Computed values

Crystal; System; Method; Remark; Ga 1s XPS binding energy shift (initial-state approximation) referenced to the mean of all Ga sites in the defect-free film [eV]; Initial-state Ga 1s core-level shift (CLS) from the same atom's binding energy in the pristine structure [eV]
amorphous InGaZnO4; "Ga atom (bonded to 4 O; to 5 O without the defect; 2.24 Å from the defect) at an O vacancy (charge +2; the missing O was bonded to 3 In and 1 Ga; nearest metals In at 2.2 Å, Ga at 2.2 Å, In at 2.4 Å, In at 2.9 Å and Zn at 3.5 Å)"; DFT-r2SCAN; "not checked against measurements; a learned potential made the glass; without the cell's charged background, about 0.2 eV higher per unit of positive charge; with the core hole its sign may differ"; -0.15; 0.17